{"formula": "ScBiO3", "sg": "Cc", "case": "under biaxial strain of -1.5% in the (100) plane", "xc": "DFT (PBEsol)", "lattice constant a [angstrom]": 9.891, "unit-cell parameter b [angstrom]": 5.695, "unit-cell parameter c [angstrom]": 9.858, "calculated density [g/cc]": 7.594, "average nearest-neighbor distance [angstrom]": 2.096, "d_min(Bi–first shell) [angstrom]": 2.184}
{"formula": "CsYS2", "sg": "R-3m", "xc": "DFT (r2SCAN)", "lattice constant a [angstrom]": 4.088, "unit-cell parameter c [angstrom]": 24.18, "calculated density [g/cc]": 4.071, "average nearest-neighbor distance [angstrom]": 2.955}